With r2SCAN, we obtain for F11NaPb2Pd (space group Cm, #8) an enthalpy of formation of -2.10 eV/atom.

With PBE+U, we obtain for F6MnNi (space group R-3, #148) a net magnetic moment μ of 0.62 μB per atom. In the lab, it shows a saturation moment per atom of 0.569 μB (LiSbF6 type, 4.2 K, magnetization vs 1/H).

With r2SCAN, we obtain for I2Mg (space group Fd-3m, #227) a r2SCAN electronic dielectric constant of 3.97.

With PBE, we obtain for H6OSi2 (space group Imm2, #44) a net magnetic moment μ of 0.00 μB per atom.